[r²SCAN] tetragonal HfPd6Sn in P4/mmm, constrained to the HfRh6Sn lattice: theoretical band gap = 0.00 eV
[PBEsol] rhombohedral InGa2BN4 in R3m (remark: doubtful: the cell is unstable against strain in DFT): elastic constant C11 = -66.69 GPa, elastic constant C12 = 476.4 GPa, elastic constant C13 = 103.2 GPa, elastic constant C33 = 466.4 GPa, elastic constant C44 = 53.06 GPa
[r2SCAN+rVV10] trigonal TiSnPtS6 in P-31c: lattice parameter a = 6.126 angstrom, unit-cell edge length c = 11.68 angstrom, density = 4.848 g/cm³, average nearest-neighbor distance ⟨dNN⟩ = 2.423 angstrom
[HSE06] orthorhombic TiNbAl6 in Cmmm: theoretical band gap = 0.00 eV
[TASK] monoclinic ordered As2Te1.5S1.5 in Cm, (001)-plane biaxial strain: -1.2%: theoretical min. direct gap = 1.300 eV
[HLE17] tetragonal Ti2TaSn in P4_2/mmc, (001)-plane biaxial strain: -1%: density of states within about 0.2 eV of the Fermi energy = 1.803 states/eV per atom
[HSE06] orthorhombic ordered Cd0.6Hg0.4S in Imm2, (001)-plane biaxial strain: +1.5%: theoretical band gap = 1.27 eV
[PBEsol] tetragonal Co2Pt4AuPd in P4mm: net magnetic moment μ = 0.65 μB per atom